{"formula": "orthorhombic MgZnS2", "sg": "Pmc21, orthorhombic", "xc": "ensemble Monte Carlo (on r2SCAN's valleys corrected by HSE06)", "electron drift velocity reduction from E_peak to 2E_peak [%]": 25, "electron vd,max [10⁷ cm/s]": 1.89, "field E at which electron vd reaches 90% of v_max [kV/cm]": 87, "Monte Carlo electron mobility along the field [cm²/Vs]": 350, "field Ep at the maximum of the electron velocity-field characteristic [kV/cm]": 110, "average energy per electron in an electric field of 100 kV/cm [eV]": 0.231}
{"formula": "orthorhombic Lu2TiO5", "sg": "Cmcm, orthorhombic", "xc": "r2SCAN", "density ρ [g/cm³]": 7.10, "energy above the lowest-energy combination of other phases [meV atom⁻¹]": 74, "cohesive energy of the solid [eV atom⁻¹]": 7.03}
{"formula": "Y2Bi4O8Te", "sg": "P4/mmm", "xc": "r2SCAN", "density ρ [g/cm³]": 7.25, "energy above the lowest-energy combination of other phases [meV atom⁻¹]": -4, "cohesive energy of the solid [eV atom⁻¹]": 4.89}
{"formula": "orthorhombic TiV2B4(1 5 0) surface", "sg": "Immm, orthorhombic", "xc": "r2SCAN", "work function Φ [eV]": 4.65}
{"formula": "orthorhombic LuAlO3", "xc": "r2SCAN", "theoretical Eg [eV]": 6.77}
{"formula": "trigonal Pb6SiO8", "sg": "P31c, trigonal", "xc": "r2SCAN", "atomic volume [Å^3/atom]": 20.3}
{"formula": "KPbSb", "sg": "Pnma", "xc": "r2SCAN", "atomic volume [Å^3/atom]": 39.2}
{"formula": "rhombohedral CaLa3Rh8", "sg": "R3m, rhombohedral", "xc": "r2SCAN", "second-largest principal plasma energy ħω_p as a fraction of the largest": 1, "total solar absorptance of a smooth, flat surface [%]": 37, "visible light transmittance of a film 10 nm thick [%]": 24, "Q_LSP (−ε′/ε″) at 800 nm": 0.22, "spectral reflectance at 800 nm [%]": 68, "reflectivity difference ΔR between polarisations at λ = 800 nm [points]": 0}
{"formula": "hexagonal CaTeO3", "sg": "P63mc, hexagonal", "xc": "r2SCAN", "total magnetic moment per atom [μB per atom]": 0.00}
{"formula": "rhombohedral In3Rh4Sb3Te6", "sg": "R3, rhombohedral", "xc": "r2SCAN+rVV10", "shear modulus [GPa]": 47, "Young's modulus E [GPa]": 118}
{"formula": "triclinic Na7Ge3Se7", "sg": "P-1, triclinic", "xc": "HSE06", "theoretical Eg [eV]": 1.82}
{"formula": "cubic Mg3TiNi8Ga3Ge", "sg": "Pm-3m, cubic", "xc": "a learned potential, at 300 K with vibrations, on a structure that the potential relaxed and DFT didn't", "volume at room temperature from a machine-learned potential including vibrational effects [Å^3/atom]": 12.79}
{"formula": "orthorhombic KSnF3", "sg": "Pnma, orthorhombic", "xc": "r2SCAN", "total magnetic moment per atom [μB per atom]": 0.00}
{"formula": "BeAl2Se4", "sg": "P-42m", "xc": "ensemble Monte Carlo (on r2SCAN's valleys corrected by HSE06)", "electron drift velocity at 100 kV/cm [10⁷ cm/s]": 0.85}
{"formula": "rhombohedral PbGeTe2", "sg": "R3m, rhombohedral", "xc": "HSE06 with spin-orbit coupling", "offset of the smallest direct gap above the band gap from the HSE06 hybrid functional with spin-orbit interaction [eV]": 0.12, "valley splitting energy at the top of the valence band with the HSE06 hybrid functional [meV]": 0.000, "Rashba contribution to the spin texture at the conduction band edge (HSE06) [%]": 97}
{"formula": "orthorhombic Gd3ScO6", "sg": "Cmc21, orthorhombic", "xc": "HSE06, on the structure from r2SCAN, of the electrons alone, at long wavelengths", "linear birefringence": 0.045, "refractive index n": 1.990}
{"formula": "rhombohedral Lu4HfMo3O14", "sg": "R-3, rhombohedral", "xc": "r2SCAN+U", "remark": "the magnetic order is undecided", "total magnetic moment per atom [μB per atom]": 0.27}
{"formula": "rhombohedral SrHgO2", "sg": "R-3m, rhombohedral", "xc": "HSE06 with spin-orbit coupling where it matters, at 300 K", "n-type DOS effective mass md* at the HSE06 level [m0]": 2.51}
{"formula": "BaZn2Sb2", "sg": "P-3m1", "xc": "r2SCAN", "heat of formation [eV atom⁻¹]": -0.63}
{"formula": "CuAl4As3Te2", "sg": "I-4m2", "xc": "r2SCAN", "shear modulus [GPa]": 36, "Young's modulus E [GPa]": 92}
{"formula": "trigonal InSn4Sb7", "sg": "P3m1, trigonal", "xc": "r2SCAN+rVV10, from the optical spectrum", "plasma frequency of the Drude term [eV]": 4.23}
{"formula": "RhH3", "sg": "Cmcm", "xc": "r2SCAN+rVV10", "total magnetic moment per atom [μB per atom]": 0.00}
{"formula": "2H-NbSe2", "xc": "r2SCAN", "bulk modulus K [GPa]": 33, "lab value": "bulk modulus = 41 GPa"}
{"formula": "trigonal Ga2SnSe3", "sg": "P3m1, trigonal", "xc": "r2SCAN", "atomic volume [Å^3/atom]": 28.6}